compound	case	method	remark	lower limit of log10 of the uptake rate on TiN(100) over that on SiO2 (150 °C)	lower limit of log10 of the uptake rate on TiN(100) over that on SiO2 (250 °C)	lower limit of log10 of the uptake rate on TiN(100) over that on SiO2 (350 °C)	upper limit of log10 of the uptake rate on TiN(100) over that on SiO2 (150 °C)	upper limit of log10 of the uptake rate on TiN(100) over that on SiO2 (250 °C)	upper limit of log10 of the uptake rate on TiN(100) over that on SiO2 (350 °C)
pristine TiN(100) against an amorphous SiO2 surface carrying 4.1 OH groups per nm²	initial uptake of tricarbonyl(1,3-cyclohexadiene)ruthenium after the inhibitor acetylacetone (enol) (100 Pa; a layer with a one-molecule gap in each cell wherever it stays), 10 Pa precursor partial pressure	transition-state theory on rev-vdW-DF2//r2SCAN+rVV10 (no better than guessing on published processes)	this method missed its lab check on sticking probabilities; first steps on ideal surfaces, not a film's selectivity; one patch of a glass that a learned potential made; the limits are for a further step that takes 1 s or no time; the slab has a lower form; this approach missed its lab check on selectivity; uptake on SiO2 may be too low; uptake on TiN(100) may be too low	-22.8	-18.5	-15.6	-13.5	-9.1	-7.9